DFT results

intermetallic FeIr5Al4 in P4/mmm
functional: r2SCAN
G-modulus: 127 GPa
elastic modulus (E): 326 GPa
Poisson ratio: 0.28
theoretical density: 13.9 g/cc
bulk modulus: 252 GPa
elastic anisotropy (universal index): 0.19

CsCmTe4 in P4/nbm
functional: r²SCAN+rVV10
mean Cs Bader volume: 40.8 Å3
mean Bader volume per curium atom: 21.5 Å3
mean Te Bader volume: 39.9 Å3

intermetallic Ca2CuIn8 in P4/mmm
functional: r2SCAN
reflectivity at 450 nm: 76 %
reflectivity at 550 nm: 78 %
reflectivity at 633 nm: 80 %
reflectivity at 650 nm: 80 %

AgIBr4 in C2/c
functional: r²SCAN+rVV10 shifted to the HSE06 gap
calculated optical absorption onset relative to E_g: 0.04 eV
optical absorption edge at 10 μm⁻¹ (direct transitions only): 2.66 eV
direct-transition absorption coefficient α(589 nm): 0.00 per μm
theoretical maximum power conversion efficiency of a 0.5 μm thick solar cell from direct absorption: 12.9 %

barium cadmium antimonide Ba11Cd6Sb12 in C2/m
functional: r²SCAN+rVV10 shifted to the HSE06 gap
refractive index at 589 nm normal to the bc plane: 4.05
n_b(589 nm): 4.22
index of refraction along c at a wavelength of 589 nm: 4.15

intermetallic MgAgZn in Imma
functional: r2SCAN
shortest Zn–Zn bond length: 2.57 Å
Ag–Zn nearest-neighbor distance: 2.64 Å
Mg–Ag nearest-neighbor distance: 3.05 Å

NaRh2(P2O7)2 in P-1
functional: r2SCAN
Bader partial charge averaged over Na sites: 0.92 e
Bader partial charge averaged over Rh sites: 1.70 e
Bader partial charge averaged over P sites: 3.88 e
Bader partial charge averaged over O sites: -1.42 e

cadmium nickel fluoride CdNi2F6 in P42/mnm
functional: r²SCAN+U
Ni–F nearest-neighbor distance: 2.01 Å
Cd–F nearest-neighbor distance: 2.18 Å

La2RhB10 in Pbam
functional: r2SCAN
La 5d contribution to N(E_F) in states per eV per La atom: 0.36
La 4f contribution to N(E_F) in states per eV per La atom: 0.081
Rh 4d contribution to N(E_F) in states per eV per Rh atom: 0.39
B 2p contribution to N(E_F) in states per eV per B atom: 0.095

RhTe2 in Pa-3
functional: r2SCAN
electron occupation of the 4d subshell per rhodium atom: 8.3
occupied Rh 4d band centre relative to E_F: -3.11 eV
electron occupation of the 5s subshell per tellurium atom: 1.8
occupied Te 5s band centre relative to E_F: -12.34 eV
electron occupation of the 5p subshell per tellurium atom: 4.0
occupied Te 5p band centre relative to E_F: -4.24 eV

calcium magnesium mercury fluoride CaMgHgF6 in P42nm
functional: r2SCAN
effective mass of holes in the a–b plane: 1.8 m_e

Be3Mn4Si3O12Se in P-43n
functional: r²SCAN+U
V_zz at the Be nucleus: -0.006 ×10²¹ V/m²
asymmetry parameter of the electric field gradient at Be: 0.10
absolute value of the nuclear quadrupole coupling constant of beryllium: 0.0070 MHz
Be NQR frequency ν_NQR (highest line): 0.0035 MHz
V_zz at the Mn nucleus: -0.194 ×10²¹ V/m²
asymmetry parameter of the electric field gradient at Mn: 0.05

intermetallic Pd6AuBi in Fm-3m
functional: r2SCAN
formation enthalpy: -0.18 eV atom⁻¹

okayamalite (Ca2SiB2O7)
functional: r2SCAN
band-gap shift per unit pressure: 56.8 meV/GPa
calculated dE_g/d ln V: -8.74 eV
calculated dE_g^dir/d ln V: -8.94 eV
bulk modulus: 154 GPa

plutonium rhodium silicide PuRh2Si2 in I4/mmm
functional: r2SCAN
largest sphere-integrated spin magnetic moment: 4.89 μ_B

zinc manganese selenide Zn4MnSe5 in R3m
functional: r2SCAN
Curie–Weiss θ: -495 K